{"formula": "SiO₂(101) (α-cristobalite, 4.9 single silanols/nm²)", "case": "band of the Si-O stretch of OH bonded to Ru and Si (one mode per cell) at the reacting site after the step O-H* + Ru(EtCp)(dmpd) → O-Ru(EtCp)* + Hdmpd (dmpd = 2,4-dimethylpentadienyl), slab model with a cell area of 1.6 nm²", "xc": "r2SCAN+rVV10", "remark": "the product may have lower forms", "mean length of the stretching bonds [Å]": 1.660, "Cartesian force constant between the bond's two atoms (along the bond) [eV/Å²]": 21.0, "share of the named motion in the band [%]": 66}
{"formula": "β-phase Si₃N₄ (0001) surface with areal densities of 6.0 NH₂/nm² and 6.0 NH/nm²", "case": "band of the symmetric Si-N stretch of N bonded to Hf and two Si (one mode per cell) at the reacting site before the step N-H* + N-Hf(NH2)3* → (N)2Hf(NH2)2* + NH3 (earlier: HfCl4 binds at N-H and loses Cl as HCl, then NH3 replaces the grafted group's Cl with NH2, releasing HCl (three times)), slab model with a cell area of 1.5 nm²", "xc": "r2SCAN+rVV10", "mean length of the stretching bonds [Å]": 1.694, "Cartesian force constant between the bond's two atoms (along the bond) [eV/Å²]": 20.9, "share of the named motion in the band [%]": 24}
{"formula": "bare Ru(0001)", "case": "band of the symmetric C-H stretch of CH3 bonded to C (one mode per cell) at the reacting site before the step Et* → CH2=CH2* + H* (earlier: Et is adsorbed alone), 1.0 nm² cell", "xc": "rev-vdW-DF2", "mean length of the stretching bonds [Å]": 1.104}